transition state of fluorine in-diffusion at the Si–Ti-terminated Ti5Si3(0001) surface, end states: most stable surface site and most stable subsurface site down to 2.15 Å, moving atom: the most weakly adsorbed of 2 F per cell (4.2 nm⁻²), others remain adsorbed
functional: rev-vdW-DF2
remark: the saddle leads to a state with another adatom moved
perpendicular height of fluorine measured from the outermost atoms of the clean surface: -0.45 Å
nearest-neighbor F–Ti distance: 2.03 Å
distance from F to its nearest F neighbor in the adlayer: 3.23 Å
Bader charge on F: -0.85 e

N on Si's site with added H near the interface of SiO2 on Si0.75Ge0.25(001) strained to Si, Si0.75Ge0.25 side of interface 1, d = 3.8 Å
functional: DFT-HSE06
remark: one site in one model; the passivant doesn't stay bonded at the defect
total spin moment in charge state 0: 0.00 μ_B